First-principles data

bare Ru(0001), reaction MoO2Cl2 → MoOCl2* + O* at a full inhibitor layer of butylphosphonic acid (bound by BuPO3H2 → PC4H10O3* + ½ H2; 5.7 per nm²), 1.57 nm² cell by optB88-vdW//r2SCAN+rVV10 (remark: not checked against measurements; a higher saddle may lie on the way; an inhibitor lifts off the surface, over an unknown barrier; includes a rearrangement of the surface; other bonds change too; the inhibitors move aside, over an unknown barrier; the reference layer relaxed to a lower form; the top may be a constrained point on the way into the layer) -> E$_{TS}$ − E(separated reactants) 0.97 eV, inhibitor-induced shift in transition-state energy (inhibited minus uninhibited surface, each at its best site) 3.44 eV